Simulation summary

| Formula | Symmetry | Theory | Enthalpy of formation [eV atom⁻¹] |
|---|---|---|---|
| ErWO4Br | P-1 | r2SCAN meta-GGA | -2.76 |
| TiNb5 | C2/m | r2SCAN meta-GGA | 0.01 |
| Y2CuZn5 | Cmcm | r2SCAN meta-GGA | -0.34 |
| Ti2Ta2Mo | C2/m | r2SCAN meta-GGA | -0.05 |
| Rh2Bi5 | C2/c | r2SCAN+rVV10 | -0.09 |
| La8Bi5Te | I-4 | r2SCAN+rVV10 | -1.19 |
| CoCu | R-3m | r2SCAN meta-GGA | 0.04 |
| CsRbHfO3 | Cmcm | r2SCAN meta-GGA | -2.68 |
| BaC6 | P63/mmc | r2SCAN meta-GGA | -0.14 |
| Y3Pt4In2 | C2/m | r2SCAN meta-GGA | -1.07 |
| Fe3Pt2 | I4/mmm | r2SCAN meta-GGA | -0.26 |
| Pt3Zn2Ga | Cmmm | r2SCAN meta-GGA | -0.63 |
| Sc6Zn5 | Immm | r2SCAN meta-GGA | -0.28 |
| YRh5Sb2 | Immm | r2SCAN meta-GGA | -0.50 |
| NaTaTeO6 | P-31c | r2SCAN meta-GGA | -2.02 |
| Y3Ni3Zn8 | Immm | r2SCAN meta-GGA | -0.37 |